{"formula": "monoclinic ordered Ga0.8Al0.2As", "sg": "Cm", "xc": "PET-OMat-S (machine-learned potential)", "lowest zone-centre optic mode frequency (negative when imaginary) [cm^-1]": 67.27}
{"formula": "HfNiGeSi", "sg": "P21/m", "xc": "PET-OMat-S (machine-learned potential)", "lowest zone-centre optic mode frequency (negative when imaginary) [cm^-1]": 70.64}
{"formula": "trigonal Al2GaAsSb2", "sg": "P3m1", "xc": "PBE", "lowest zone-centre optic mode frequency (negative when imaginary) [cm^-1]": 44.92}
{"formula": "rhombohedral AlGa2B2P5", "sg": "R3m", "xc": "PET-OMat-S (machine-learned potential)", "lowest zone-centre optic mode frequency (negative when imaginary) [cm^-1]": 62.74}
{"formula": "trigonal Co2Ir", "sg": "P-3m1", "xc": "MACE-MPA-0 (machine-learned potential)", "lowest zone-centre optic mode frequency (negative when imaginary) [cm^-1]": 96.15}
{"formula": "MnCoNi", "sg": "P3m1", "xc": "MACE-MPA-0 (machine-learned potential)", "lowest zone-centre optic mode frequency (negative when imaginary) [cm^-1]": 97.35}
{"formula": "SnGeSi4", "sg": "Imm2", "xc": "SevenNet-l3i5 (machine-learned potential)", "lowest zone-centre optic mode frequency (negative when imaginary) [cm^-1]": 86.60}
{"formula": "trigonal SnSi4C3Ge2", "sg": "P3m1", "xc": "PET-OMAD-S (machine-learned potential)", "lowest zone-centre optic mode frequency (negative when imaginary) [cm^-1]": 59.42}
{"formula": "monoclinic GaScO3", "sg": "C2/m", "xc": "MACE-MPA-0 (machine-learned potential)", "lowest zone-centre optic mode frequency (negative when imaginary) [cm^-1]": 95.41}
{"formula": "Mg2CdZn2S5", "sg": "R3m", "xc": "PBEsol", "lowest zone-centre optic mode frequency (negative when imaginary) [cm^-1]": 37.80}
{"formula": "hexagonal NbMnC2", "sg": "P63/mmc", "xc": "MACE-MPA-0 (machine-learned potential)", "lowest zone-centre optic mode frequency (negative when imaginary) [cm^-1]": 90.54}
{"formula": "CoCu", "sg": "C2/m", "xc": "MEAM (force field)", "lowest zone-centre optic mode frequency (negative when imaginary) [cm^-1]": 108.3}